Computed values

Q: What does mTASK give for MgSbSe2Br (space group C2/m)?
A: The calculated smallest direct gap is 2.645 eV.